compound, system, functional, remark, Bader charge of the reacting W atom at the transition state [e], Bader charge of the reacting O atom at the transition state [e], Bader charge of the reacting Mo atom at the transition state [e], Bader charge of the reacting Cl atom at the transition state [e]
clean W(110), "reaction [C5H7O2]* + MoOCl4 → Cl* + [C5H7O2]MoOCl3* at a full inhibitor layer of acetylacetone (enol) (bound by Hacac → C5H7O2* + ½ H2; 2.7 per nm²), surface cell area 1.48 nm²", r2SCAN+rVV10, other bonds change too, 0.25, -1.15, 2.00, -0.64